Calculated properties

With DFT (r2SCAN), we obtain for intermetallic TaAu in P4/nmm (+2.4% uniaxial strain along [100]) (remark: without LO-TO splitting) a highest optical phonon frequency at Γ of 182 cm^-1.